First-principles data

1. delafossite LuAgO2: r²SCAN Ag c-axis RMS displacement at 298 K 0.077 Å, root mean square atomic displacement (Ag, ⊥ c, 298 K) 0.151 Å, Lu c-axis RMS displacement at 298 K 0.103 Å, root mean square atomic displacement (Lu, ⊥ c, 298 K) 0.067 Å, O c-axis RMS displacement at 298 K 0.082 Å, root mean square atomic displacement (O, ⊥ c, 298 K) 0.085 Å
2. rhombohedral HgCdTe2 (R3m): r2SCAN+rVV10 Hg c-axis RMS displacement at 298 K 0.205 Å, root mean square atomic displacement (Hg, ⊥ c, 298 K) 0.216 Å, Cd c-axis RMS displacement at 298 K 0.168 Å, root mean square atomic displacement (Cd, ⊥ c, 298 K) 0.175 Å, Te c-axis RMS displacement at 298 K 0.150 Å, root mean square atomic displacement (Te, ⊥ c, 298 K) 0.160 Å
3. olivine-type Li2ZnBr4: r²SCAN u_rms(Br) along a at 298 K 0.150 Å, Br rms displacement from equilibrium along b, ⟨u_b²⟩^(1/2), at 298 K 0.151 Å, Br c-axis RMS displacement at 298 K 0.136 Å
4. orthorhombic ZnFeF4 (Cmmm): r2SCAN+U u_rms(Zn) along a at 298 K 0.081 Å, Zn rms displacement from equilibrium along b, ⟨u_b²⟩^(1/2), at 298 K 0.101 Å, Zn c-axis RMS displacement at 298 K 0.081 Å, u_rms(Fe) along a at 298 K 0.089 Å, Fe rms displacement from equilibrium along b, ⟨u_b²⟩^(1/2), at 298 K 0.083 Å, Fe c-axis RMS displacement at 298 K 0.078 Å
5. triclinic MgCrV(PO4)2F2 (P-1): r2SCAN+U u_rms(Mg) along a at 298 K 0.082 Å, Mg rms displacement from equilibrium along b, ⟨u_b²⟩^(1/2), at 298 K 0.063 Å, Mg c-axis RMS displacement at 298 K 0.095 Å, u_rms(Cr) along a at 298 K 0.062 Å, Cr rms displacement from equilibrium along b, ⟨u_b²⟩^(1/2), at 298 K 0.056 Å, Cr c-axis RMS displacement at 298 K 0.070 Å
6. tetragonal BiCuOS (P4/nmm): r²SCAN Bi c-axis RMS displacement at 298 K 0.093 Å, root mean square atomic displacement (Bi, ⊥ c, 298 K) 0.095 Å, Cu c-axis RMS displacement at 298 K 0.143 Å, root mean square atomic displacement (Cu, ⊥ c, 298 K) 0.141 Å, O c-axis RMS displacement at 298 K 0.095 Å, root mean square atomic displacement (O, ⊥ c, 298 K) 0.083 Å
7. orthorhombic Co2AlO4 (Imma): r2SCAN+U u_rms(Co) along a at 298 K 0.057 Å, Co rms displacement from equilibrium along b, ⟨u_b²⟩^(1/2), at 298 K 0.057 Å, Co c-axis RMS displacement at 298 K 0.057 Å, u_rms(Al) along a at 298 K 0.055 Å, Al rms displacement from equilibrium along b, ⟨u_b²⟩^(1/2), at 298 K 0.061 Å, Al c-axis RMS displacement at 298 K 0.058 Å
8. monoclinic Sb4Se3S3 (P2_1/m): r2SCAN+rVV10 u_rms(S) along a at 298 K 0.124 Å, S rms displacement from equilibrium along b, ⟨u_b²⟩^(1/2), at 298 K 0.114 Å, S c-axis RMS displacement at 298 K 0.129 Å